Calculated properties

[PBE] RbSbCl6 (P42/mcm, #132): ΔEf = -1.1 eV per atom
[PBE] Hf2CuBr (P4/nmm, #129): ΔEf = -0.3 eV per atom
[PBEsol] MgMn2B2 (Cmmm, #65): ΔEf = -0.3 eV per atom
[r2SCAN] LaNi2P2 (P4/nmm, #129): ΔEf = -1.1 eV per atom
[r2SCAN+rVV10] Sr3Co2O5(OH)2·2H2O (P1, #1): ΔEf = -1.8 eV per atom
[PBE] MgF2 (R-3m, #166), NM calculation: ΔEf = -3.4 eV per atom; vs expt.: MgF2 (P42/mnm): formation enthalpy = -263.5 kcal/mol (single crystal, 298 K)
[r2SCAN+rVV10] Mg3PN (I4/mcm, #140): ΔEf = -0.9 eV per atom
[r2SCAN+D4] Ti2NbBr6 (P-1, #2), NM calculation: ΔEf = -1.2 eV per atom
[r2SCAN+D4] S2O3Cl3 (P-1, #2), NM calculation: ΔEf = -0.7 eV per atom
[HSEsol] NaGaS2 (I-42d, #122): ΔEf = -1.1 eV per atom
[r2SCAN] RbK2NpO4 (P4/mmm): ΔEf = -2.4 eV per atom
[r2SCAN+rVV10] BaAl2SiTe6 (P1, #1): ΔEf = -0.7 eV per atom
[r2SCAN+rVV10] Pa3Ir3Sb4 (I-43d, #220): ΔEf = -0.9 eV per atom
[r2SCAN] Ba3Sr2As4 (Cmc21, #36): ΔEf = -1.3 eV per atom
[r2SCAN+rVV10] SiH3Br (Cmc21, #36): ΔEf = -0.2 eV per atom
[r2SCAN] NaBeAsO4 (I-4, #82): ΔEf = -2.1 eV per atom
[r2SCAN] Ni2MnS3 (P63/mcm): ΔEf = -0.7 eV per atom
[r2SCAN] HfTi2N3Cl3 (Pmmn, #59): ΔEf = -1.9 eV per atom
[r2SCAN] Li2LaSb2 (P-3m1, #164), NM calculation: ΔEf = -0.9 eV per atom
[r2SCAN] CdTa2O6 (Cc, #9): ΔEf = -2.7 eV per atom
[r2SCAN+rVV10] ZnSi(OH)6 (Pc, #7): ΔEf = -1.6 eV per atom
[r2SCAN] Ir4BiAs3 (Imm2, #44): ΔEf = -0.1 eV per atom
[PBE] Bi4Si3O12 (P-43m, #215): ΔEf = -1.8 eV per atom
[r2SCAN+rVV10] Al3RhO6 (R-3, #148): ΔEf = -2.7 eV per atom
[r2SCAN] LiVN2 (P41212, #92): ΔEf = -1.0 eV per atom
[r2SCAN+rVV10] Tl2BiInO4 (P2/c, #13): ΔEf = -1.2 eV per atom
[HSE06] CsN5 (Cm, #8): ΔEf = 0.0 eV per atom
[r2SCAN] GaTaO4 (P21212, #18): ΔEf = -2.6 eV per atom
[PBE] AgAsS2 (Cc): ΔEf = -0.1 eV per atom
[HSE06] ordered Cs0.25K0.75F (C2/m, #12): ΔEf = -2.7 eV per atom
[r2SCAN+rVV10] Cs2SnO2F2 (I4/mmm, #139): ΔEf = -2.4 eV per atom
[r2SCAN0] CsBaCl3 (Pm-3m): ΔEf = -2.6 eV per atom